Computed values

We ran BEEF-vdW on NiPd2Sn4 (Cm) and found that its density of electronic states g(E) within roughly 0.2 eV on either side of the Fermi level is 0.383 states/eV per atom.
We ran PET-OMat-S (machine-learned potential) on monoclinic CsZn2I5 (C2) and found that its cell volume per atom is 46.3 Å³/atom.
When tetragonal CsKCa2As2 (P4mm) is calculated with PET-OMat-S (machine-learned potential), the softest optical mode frequency at q = 0 (negative if unstable) is 43.60 cm⁻¹.
We ran DFT-r2SCAN on tetragonal Ca3ScPt4 (P4/mmm) (remark: doubtful) and found that its density of electronic states g(E) within roughly 0.2 eV on either side of the Fermi level is 0.425 states/eV per atom.
When cubic W3Pb (Pm-3n) is calculated with DFT-PBEsol, the density of electronic states g(E) within roughly 0.2 eV on either side of the Fermi level is 0.581 states/eV per atom, the VRH shear modulus G is 92.91 GPa, the aggregate Young's modulus Y (VRH) is 247.7 GPa, the single-crystal elastic constant C11 is 434.7 GPa, the single-crystal elastic constant C12 is 154.0 GPa and the single-crystal elastic constant C44 is 70.07 GPa.
We ran DFT (LDA) on okayamalite (Ca2B2SiO7) (under uniaxial strain of -2% in the [100] direction) and found that its computed minimum direct band gap is 6.010 eV.
We ran PET-OMat-S (machine-learned potential) on tetragonal CrFe5Tl2 (I4/mmm) (remark: without LO-TO splitting) and found that its highest-frequency Γ mode without LO–TO splitting is 260 cm⁻¹.
We ran DFT-r2SCAN on orthorhombic RuCo2GeSi2 (Amm2) and found that its E_f is -0.24 eV/atom.
We ran MACE-MPA-0 (machine-learned potential) on rhombohedral CuAs2PtO6 (R3) and found that its E_f is -0.91 eV/atom.
When rhombohedral Ca2NiPdO6 (R-3) (ordered R-3 structure with 0% unlike-atom pairs) is calculated with CAM-B3LYP, the computed band gap E_g is 5.49 eV.
When RhSn2 (Fddd) is calculated with PET-MAD-S 1.6 (machine-learned potential), the E_f is -0.32 eV/atom.
We ran SevenNet-l3i5 (machine-learned potential) on rhombohedral RbNiF6 (R-3m) (remark: without LO-TO splitting) and found that its highest-frequency Γ mode without LO–TO splitting is 633 cm⁻¹.
When orthorhombic MnGaAl3 (Imma) ((110)-layered antiferromagnetic order) is calculated with DFT (LDA), the density of electronic states g(E) within roughly 0.2 eV on either side of the Fermi level is 0.545 states/eV per atom and the largest atomic spin magnetic moment is 0.009 Bohr magnetons.
When hexagonal Cu2VGaO4 (P-6m2) is calculated with DFT-r2SCAN, the largest atomic spin magnetic moment is 1.627 Bohr magnetons.
We ran DFT-PBEsol on hexagonal TaNiGa (P-62m) (biaxial ε_∥ = +1%, (0001) plane) and found that its cell volume per atom is 14.0 Å³/atom.
When tetragonal Mg2AuAlTe4 (I-42m) is calculated with DFT-PBEsol, the cell volume per atom is 31.3 Å³/atom.